DFT results

Calculations on a copper vacancy on the (100) face of fcc copper (ideal truncation of the bulk crystal) with RPBE (remark: the same calculation in r2SCAN missed its lab check on pure metals' adatoms) yield a barrier height for migration of 0.41 eV and an activation energy of diffusion, formation plus migration of 0.88 eV. With DFT (r2SCAN), we obtain for C migration by the interstitial mechanism in rock-salt TiN [Fm-3m] (path: the lowest for long-range travel) (remark: not checked against measurements) a barrier height for migration of 1.91 eV, an activation volume for migration (positive when the barrier increases with pressure) of -1.7 Å^3, a dE_m/dε for in-plane biaxial strain, (001) plane (ε > 0 in tension, min. over orientations) of 33 meV/%, a biaxial strain sensitivity of the activation energy for migration, (001) plane, tension positive, signed maximum over orientations of 56 meV/%, a (∂Em/∂ε)_min over orientations, uniaxial stress along [100], tension positive of 14 meV/% and a maximum strain derivative of the migration barrier over orientations, uniaxial stress along [100] (tensile strain positive) of 33 meV/%. Calculations on vacancy-mediated silicon self-diffusion in tetragonal tungsten disilicide [I4/mmm, tetragonal] (diffusion of the material's own atoms) with PBEsol on r2SCAN geometries (remark: not checked against measurements; activation energies built on it missed their lab check) yield an activation energy for migration within the (001) plane of 0.67 eV and an upper bound on the 3D migration barrier of 1.23 eV. Calculations on a native aluminum interstitial (Al_i) in orthorhombic HfAl [Cmcm, orthorhombic] with DFT (r2SCAN) (remark: this method missed its lab check on diffusion in compounds) yield an a-axis diffusion barrier of 0.31 eV, a diffusion activation energy Q along the a axis, defect formation plus migration, stoichiometric composition at 300 °C of 3.59 eV, an Em along b of 1.61 eV, an activation energy Q for diffusion ∥ b, defect formation energy plus migration barrier, stoichiometric compound at 300 °C of 4.90 eV, a migration barrier along c of 1.52 eV and an activation energy for diffusion along c (formation + migration), stoichiometric crystal at 300 °C of 4.80 eV.